Relaxed structures from a DFT study of the reaction SiH3* → SiH2* + H* (decomposition of an adsorbed fragment; the group's H moves to a surface In atom that is two bonds from its site, and its Si atom bonds to a surface As atom that is bonded to its site) at two bonded surface atoms (In-SiH3 and As-H) on otherwise clean InAs(110)

They can include metastable forms and reference structures, such as a clean host or a free molecule. Learned potentials proposed many of the starting structures, and made any amorphous part.

A slab (As30H16In30Si), relaxed in r2SCAN+rVV10 with the first 24 atoms held:
77
Lattice="12.9031 0 0 0 12.1652 0 0 0 25" pbc="T T F"
H 0 1.01 6
H 4.301 1.01 6
H 8.602 1.01 6
H 0 7.093 6
H 4.301 7.093 6
H 8.602 7.093 6
H 2.151 3.679 6.18
H 6.452 3.679 6.18
H 10.753 3.679 6.18
H 2.151 9.761 6.18
H 6.452 9.761 6.18
H 10.753 9.761 6.18
In 0 0 7.429
In 4.301 0 7.429
In 8.602 0 7.429
As 2.151 4.562 7.429
As 6.452 4.562 7.429
As 10.753 4.562 7.429
In 0 6.083 7.429
In 4.301 6.083 7.429
In 8.602 6.083 7.429
As 2.151 10.645 7.429
As 6.452 10.645 7.429
As 10.753 10.645 7.429
In 2.151 2.94 9.516
In 10.753 2.95 9.537
In 6.448 2.951 9.536
In 2.163 9.033 9.539
In 6.445 9.027 9.532
In 10.744 9.034 9.534
As -0.001 1.421 9.61
As 4.302 1.421 9.61
As 8.6 1.432 9.601
As 0 7.521 9.599
As 4.301 7.497 9.62
As 8.599 7.506 9.609
As 6.456 4.435 11.722
As 10.75 4.435 11.73
As 2.153 4.453 11.676
In 8.6 5.975 11.732
In 12.894 5.97 11.701
As 2.154 10.505 11.74
As 6.461 10.509 11.72
As 10.733 10.523 11.718
In 4.31 12.036 11.721
In 12.899 12.031 11.717
In 8.591 12.071 11.722
In 4.318 5.97 11.757
In 2.16 2.89 13.803
As -0.001 7.554 13.825
As 4.329 1.42 13.871
As 12.887 1.418 13.863
As 8.557 1.461 13.861
In 10.732 2.946 13.945
As 4.317 7.443 13.921
As 8.59 7.502 13.889
In 6.419 9.03 13.94
In 10.728 9.053 13.939
In 6.416 3.047 13.991
In 2.216 9.024 13.97
In 12.713 5.621 15.527
In 0.005 11.594 15.546
In 8.601 11.634 15.534
In 8.567 5.528 15.602
In 4.314 11.604 15.569
As 2.21 4.595 15.83
In 4.529 6.064 16.182
As 6.44 4.249 16.326
As 10.716 4.211 16.302
As 2.157 10.328 16.286
As 6.471 10.323 16.265
As 10.744 10.333 16.263
H 1.991 3.631 16.977
Si 3.929 7.339 18.352
H 4.528 8.695 18.446
H 2.449 7.467 18.454
H 4.391 6.545 19.525

A slab (As30H16In30Si), relaxed in r2SCAN+rVV10 with the first 24 atoms held:
77
Lattice="12.9031 0 0 0 12.1652 0 0 0 25" pbc="T T F"
H 0 1.01 6
H 4.301 1.01 6
H 8.602 1.01 6
H 0 7.093 6
H 4.301 7.093 6
H 8.602 7.093 6
H 2.151 3.679 6.18
H 6.452 3.679 6.18
H 10.753 3.679 6.18
H 2.151 9.761 6.18
H 6.452 9.761 6.18
H 10.753 9.761 6.18
In 0 0 7.429
In 4.301 0 7.429
In 8.602 0 7.429
As 2.151 4.562 7.429
As 6.452 4.562 7.429
As 10.753 4.562 7.429
In 0 6.083 7.429
In 4.301 6.083 7.429
In 8.602 6.083 7.429
As 2.151 10.645 7.429
As 6.452 10.645 7.429
As 10.753 10.645 7.429
In 2.154 2.934 9.492
In 6.454 2.949 9.531
In 10.749 2.959 9.548
In 2.147 9.02 9.528
In 6.458 9.022 9.532
In 10.749 9.021 9.526
As 4.31 1.421 9.606
As 8.603 1.426 9.618
As 12.895 1.432 9.596
As 4.303 7.5 9.627
As 8.604 7.496 9.607
As 12.9 7.495 9.625
As 2.144 4.441 11.636
As 6.453 4.461 11.708
In 8.62 5.974 11.735
As 2.139 10.542 11.691
As 6.504 10.489 11.735
As 10.711 10.5 11.716
In 4.35 11.986 11.676
In 12.848 12.015 11.673
As 10.758 4.435 11.755
In 4.291 5.969 11.771
In 12.894 5.977 11.777
In 8.607 12.109 11.78
In 2.147 2.708 13.611
As 4.363 1.351 13.826
As 12.818 1.378 13.82
As 8.635 1.528 13.948
In 6.42 2.991 13.902
As 0.025 7.466 13.931
As 4.263 7.494 13.912
As 8.616 7.546 13.861
In 10.811 9.033 13.941
In 2.13 9.056 13.892
In 6.412 9.025 13.972
In 10.814 3.102 14.067
In 8.605 11.627 15.548
In 12.897 11.598 15.541
As 2.112 4.281 15.625
In 4.301 11.568 15.551
In 8.804 5.691 15.665
As 6.317 4.763 15.953
In 0.113 6.009 16.169
In 3.903 6.177 16.184
As 2.14 10.319 16.247
As 6.467 10.325 16.289
As 10.745 10.321 16.268
As 10.881 4.373 16.422
H 2.139 3.392 16.847
H 6.473 3.79 17.105
Si 1.984 6.855 17.869
H 1.982 8.126 18.643
H 2.054 5.747 18.875

A slab (As30H16In30Si), relaxed in r2SCAN+rVV10 with the first 24 atoms held:
77
Lattice="12.9031 0 0 0 12.1652 0 0 0 25" pbc="T T F"
H 0 1.01 6
H 4.301 1.01 6
H 8.602 1.01 6
H 0 7.093 6
H 4.301 7.093 6
H 8.602 7.093 6
H 2.151 3.679 6.18
H 6.452 3.679 6.18
H 10.753 3.679 6.18
H 2.151 9.761 6.18
H 6.452 9.761 6.18
H 10.753 9.761 6.18
In 0 0 7.429
In 4.301 0 7.429
In 8.602 0 7.429
As 2.151 4.562 7.429
As 6.452 4.562 7.429
As 10.753 4.562 7.429
In 0 6.083 7.429
In 4.301 6.083 7.429
In 8.602 6.083 7.429
As 2.151 10.645 7.429
As 6.452 10.645 7.429
As 10.753 10.645 7.429
In 2.151 2.924 9.504
In 10.753 2.949 9.53
In 6.433 2.951 9.541
In 2.161 9.035 9.535
In 6.467 9.029 9.531
In 10.745 9.033 9.54
As 4.304 1.412 9.621
As 8.596 1.443 9.595
As 12.892 1.416 9.617
As 0.003 7.519 9.593
As 4.309 7.508 9.606
As 8.607 7.487 9.626
As 2.123 4.417 11.685
As 10.754 4.418 11.736
In 4.285 5.922 11.689
In 12.88 5.972 11.694
As 6.481 10.541 11.693
As 10.732 10.518 11.73
As 2.166 10.564 11.682
In 12.891 12.042 11.742
In 8.617 12.093 11.721
As 6.44 4.421 11.759
In 8.596 5.953 11.757
In 4.328 12.086 11.792
In 2.258 2.729 13.723
As 0.058 7.638 13.749
As 4.28 7.593 13.739
As 8.575 1.508 13.845
In 10.819 2.907 13.937
As 8.581 7.462 13.939
In 10.724 9.031 13.947
In 6.449 9.077 13.897
As 0.025 1.331 13.951
In 6.273 2.925 13.966
In 2.226 9.258 13.979
As 4.318 1.193 14.082
In 12.762 5.724 15.426
In 8.7 11.695 15.521
In 8.799 5.431 15.561
As 2.2 4.564 15.703
In 0.04 11.47 15.67
In 4.185 6.252 15.913
As 6.306 10.731 15.961
As 10.936 4.192 16.306
As 2.202 10.282 16.35
As 10.708 10.282 16.298
As 6.97 3.792 16.418
In 4.011 0.266 16.804
H 2.123 3.798 17.001
H 6.746 9.71 16.999
Si 5.893 5.515 17.603
H 6.864 6.574 17.998
H 5.275 4.961 18.835

A slab (As30H16In30Si), relaxed in r2SCAN+rVV10 with the first 24 atoms held:
77
Lattice="12.9031 0 0 0 12.1652 0 0 0 25" pbc="T T F"
H 0 1.01 6
H 4.301 1.01 6
H 8.602 1.01 6
H 0 7.093 6
H 4.301 7.093 6
H 8.602 7.093 6
H 2.151 3.679 6.18
H 6.452 3.679 6.18
H 10.753 3.679 6.18
H 2.151 9.761 6.18
H 6.452 9.761 6.18
H 10.753 9.761 6.18
In 0 0 7.429
In 4.301 0 7.429
In 8.602 0 7.429
As 2.151 4.562 7.429
As 6.452 4.562 7.429
As 10.753 4.562 7.429
In 0 6.083 7.429
In 4.301 6.083 7.429
In 8.602 6.083 7.429
As 2.151 10.645 7.429
As 6.452 10.645 7.429
As 10.753 10.645 7.429
In 2.167 2.94 9.522
In 6.442 2.933 9.52
In 10.753 2.945 9.53
In 2.149 9.037 9.54
In 6.448 9.031 9.53
In 10.746 9.035 9.538
As 0.005 1.427 9.609
As 4.299 1.406 9.626
As 8.605 1.428 9.607
As 4.297 7.507 9.607
As 8.599 7.508 9.601
As 12.9 7.506 9.611
As 6.482 4.406 11.715
As 10.74 4.417 11.733
As 2.168 4.452 11.711
In 4.355 5.941 11.703
In 12.887 5.949 11.714
In 8.607 5.98 11.721
As 2.153 10.535 11.718
As 6.453 10.545 11.684
As 10.729 10.527 11.723
In 12.885 12.045 11.722
In 8.589 12.08 11.743
In 4.316 12.084 11.802
In 2.314 2.749 13.724
As 4.349 7.542 13.795
As 8.521 7.553 13.834
As 12.896 7.558 13.829
As 8.536 1.375 13.941
As 12.894 1.458 13.861
In 6.346 2.923 13.92
In 10.672 2.904 13.933
In 10.702 9.041 13.934
In 2.206 9.066 13.929
In 6.401 9.224 13.977
As 4.356 1.21 14.086
In 12.44 5.629 15.449
In 8.493 5.562 15.489
In 12.8 11.623 15.528
In 8.547 11.521 15.649
In 4.739 6.07 15.88
As 1.724 4.258 15.969
As 2.304 10.722 15.988
As 6.44 4.2 16.269
As 10.539 4.19 16.294
As 6.4 10.305 16.331
As 10.752 10.273 16.294
In 4.609 0.286 16.819
H 1.178 3.23 16.929
H 1.87 9.69 17.018
Si 2.731 5.848 17.446
H 1.721 6.935 17.609
H 2.898 5.145 18.743
